DFT results

With r²SCAN+rVV10, we obtain for the reaction Ge-H* + Si3H8 → Ge-SiH(SiH3)2* + H2 on Si0.5Ge0.5(100)-2×1 surface with one hydrogen atom bonded to each end of every dimer (slab cell with a surface area of 1.22 nm²) (remark: one random arrangement of the alloy) a length of the new Si-Ge bond in the product of 2.39 Å.